First-principles data

* CdSnSeTe (P3m1): r2SCAN meta-GGA D(E) averaged from about 0.2 eV below to about 0.2 eV above E_F 0.040 states/eV per atom
* NbCo3 (Pm-3m), on the lattice of NbRu3: LDA (VWN) total magnetic moment per atom 0.44 μB/atom; vs lab value: unstrained NbCo3 (C15, Fd-3m): saturation moment per atom = 0.128 μB